DFT results

| Crystal | Symmetry | System | Method | Remark | Result |
|---|---|---|---|---|---|
| WNb | Fd-3m | - | r²SCAN | - | density 13.72 g/cm³; mean distance to the nearest neighbour 2.792 Å; lattice constant a 6.447 Å; shortest distance from W to another atom 2.792 Å |
| YScGeO5 | C2/c | - | r2SCAN+D3(BJ)-ATM | doubtful: it includes the strain energy of another functional's geometry | formation energy -3.1 eV per atom |
| Nb5Hf2 | R-3m | - | r²SCAN | - | lowest optical phonon at the zone centre (negative if imaginary) 23.54 cm⁻¹ |
| YAuSi | P-6m2 | - | HSE | doubtful: it includes the strain energy of another functional's geometry | formation energy -0.9 eV per atom |
| Y4OS3 | Cmmm | - | GGA-PBEsol | - | phonon-limited resistivity at 300 K 52 μΩ cm |
| NiPd4Al5 | P4/mmm | on the lattice of NiCu4Al5 | r²SCAN | - | resistivity from phonons at 300 K (in the basal plane) 5.526 μΩ cm; resistivity from phonons at 300 K (along c) 7.227 μΩ cm; electron-phonon coupling constant λ 0.333; electrons' mean free path at 300 K 18.24 nm |
| BiLi6Sb | Pmmn | 2/2 superlattice | GGA-PBEsol | - | hole mass (harmonic mean over directions) 0.249 m_e; shear modulus (Hill average) 25.37 GPa; Young's modulus (Hill average) 60.16 GPa; Poisson's ratio (Hill average) 0.186; longitudinal speed of sound in a polycrystal 3.881 km/s; transverse speed of sound in a polycrystal 2.411 km/s |
| GaFrO2 | I-42d | - | HSE | - | bulk modulus 72 GPa |